First-principles data

1. CdInON (Pca21): HSE06 formation energy -0.48 eV per atom
2. Chevrel-phase Mo3Te4: r²SCAN hyperbolic bandwidth 0.00 eV, chroma 6, CIE L* 68.3, CIE a* 4, b* -4, lowest principal plasma energy 0.65 eV
3. Mg8In (I4/mmm): r²SCAN net magnetic moment μ 0.00 Bohr magnetons per atom
4. Cu2Ta4O11 (No. 15): strained cells' levels (r²SCAN, without spin-orbit coupling) hole deformation potential Ξh 1.6 eV
5. orthorhombic cadmium orthostannate: strained cells' levels (r²SCAN, without spin-orbit coupling) electron DP constant 5.1 eV
6. PbLa2O2 (No. 139): r²SCAN+rVV10 formation energy -2.78 eV per atom
7. SbAs3Te6 (No. 11): HSE06 computed direct gap Eg^dir 0.77 eV, computed band gap with SOC 0.54 eV
8. Hf2N2S (No. 164), temperature: 300: Boltzmann equation in PET-MAD, on a structure that the potential relaxed and DFT didn't MLIP-BTE ⟨κ_lat⟩ at 300 K 12.06 W/m·K, phonon thermal conductivity in the direction of highest conductivity at 300 K from Boltzmann transport calculations with an ML potential 14.11 W/m·K, phonon thermal conductivity κph in the direction where it is lowest, from the Boltzmann equation with an ML potential at 300 K 7.96 W/m·K, κph anisotropy ratio (max/min, 300 K, MLFF + BTE) 1.77, direction-averaged LTC in the isotopically pure limit at 300 K (MLP-based phonon BTE) 12.18 W/m·K, average phonon broadening relative to mode frequency at 300 K from the BTE with a machine-learning force field 1.05 %